Task: estimate the DD-PBE0 on HSE06 geometries result for the complex formed by Cl replacing O and interstitial H in baddeleyite (ZrO2) (charge +1, spin 1/2, on the O site with 3 Zr at a mean 2.09 Å, about C1 symmetry, nucleus: Zr with 6 O at 2.11 to 2.27 Å and 1 Cl at 2.44 Å, with the most spin) (remark: hardly checked against measurements for such a metal; this charge is never the stable one; much of the isotropic part may be the PAW potential's error; the isotropic part is numerically unsure by about 3 MHz; the orbital term is left out, and may be large; the isotropic part lacks core polarization).
Answer: ⁹¹Zr isotropic hyperfine coupling constant 87.8 MHz

Q: What does PBEsol on HSE06 geometries give for Ag replacing Hf in ZrHfO4 (space group Pc) (polar orthorhombic phase, Hf and Zr in alternate (001) planes, charge 0, spin 1/2, about C1 symmetry, nucleus: Zr with 7 O at 2.02 to 2.27 Å, 2.1 Å from the atom with the most spin) (remark: hardly checked against measurements for such a metal; the isotropic part is numerically unsure by about 3 MHz; the isotropic part lacks core polarization)?
A: The ⁹¹Zr isotropic hyperfine coupling constant is 9.43 MHz.